CuSb2AlTe5 (P3m1), neutral Sb vacancy (site 1 of 2), 36-atom cell, from the pure elements; PET-OMAD-S (machine-learned potential) (remark: doubtful: it includes the strain energy of another functional's geometry); E_f 0.39 eV
MgS (P3m1), neutral S-on-Mg antisite (site 7 of 8), 64-atom cell, Mg-rich; r2SCAN; E_f 8.93 eV
Sn2Si4C5Ge (P3m1), neutral missing Si atom (site 1 of 4), 36-atom cell, μi = μi(pure element); PET-MAD-S 1.6 (machine-learned potential); E_f -0.19 eV
palladium diselenide (PdSe2) (Pa-3), neutral missing Se atom, supercell of 24 atoms, under palladium-rich conditions; optB88-vdW (remark: doubtful: it includes the strain energy of another functional's geometry); E_f 0.36 eV
ZrHf (P-6m2), neutral Hf antisite on the Zr site, supercell of 36 atoms, under zirconium-rich conditions; PET-OMat-S (machine-learned potential); E_f -0.02 eV
Ta2Be (I4/mcm), neutral Be antisite on the Ta site, supercell of 24 atoms, under tantalum-rich conditions; PBE (remark: doubtful: it includes the strain energy of another functional's geometry); E_f 2.02 eV
L-SbOF (Pnma), neutral H interstitial, 24-atom cell, from the pure elements; r2SCAN (remark: doubtful: it includes the strain energy of another functional's geometry); E_f 1.60 eV
MgZnSiGeO6 (R3), neutral Ge vacancy, 40-atom cell, from the pure elements; revPBE; E_f 8.89 eV